With r²SCAN, we obtain for gallium plutonium fluoride (GaPuF6) [R-3m, no. 166] a magnetic moment per atom of 0.62 μB/atom.
Calculations on intermetallic Fe6Pd12Pt [R-3, no. 148] with r²SCAN yield a magnetic moment per atom of 1.25 μB/atom.
Calculations on S6 Sb2 V3 [P63/mcm, no. 193] with r²SCAN yield a magnetic moment per atom of 0.00 μB/atom.
With r²SCAN, we obtain for B2 Ba2 Cu1 O6 [C2/m, no. 12] a magnetic moment per atom of 0.00 μB/atom.
Calculations on intermetallic TiNb6V [Cmmm, no. 65] with r²SCAN yield a magnetic moment per atom of 0.05 μB/atom.
Calculations on intermetallic Ta2V11 [R-3m, no. 166] with r²SCAN yield a magnetic moment per atom of 0.02 μB/atom.
With r²SCAN, we obtain for Eu1 O8 Rb1 Te2 [C2/c, no. 15] a magnetic moment per atom of 0.50 μB/atom.
With r²SCAN, we obtain for gadolinium indium oxide (Gd5In3O) [I4/mcm, no. 140] a magnetic moment per atom of 0.00 μB/atom.
With r²SCAN, we obtain for intermetallic Ti6Co2Zn [Immm, no. 71] a magnetic moment per atom of 0.00 μB/atom.
With r2SCAN+rVV10, we obtain for K4 Pu3 Sb1 Te8 [R-3m, no. 166] a magnetic moment per atom of 0.94 μB/atom.
With r²SCAN, we obtain for Fr2 Np3 O14 Te2 [P-1, no. 2] a magnetic moment per atom of 0.00 μB/atom.
Calculations on intermetallic HfVPd14 [P4/mmm, no. 123] with r²SCAN yield a magnetic moment per atom of 0.09 μB/atom.
With r²SCAN, we obtain for copper titanium sulfide (CuTiS2) [R3m, no. 160] a magnetic moment per atom of 0.21 μB/atom.
Calculations on gallium titanium tin chloride (GaTiSnCl6) [C2, no. 5] with r2SCAN+U+rVV10 yield a magnetic moment per atom of 0.11 μB/atom.
Calculations on calcium manganese arsenide (Ca2MnAs2) [Ibam, no. 72] with r²SCAN yield a magnetic moment per atom of 0.00 μB/atom.
With r2SCAN+U, we obtain for barium indium uranium bromide (BaIn2UBr8) [P2/m, no. 10] a magnetic moment per atom of 0.17 μB/atom.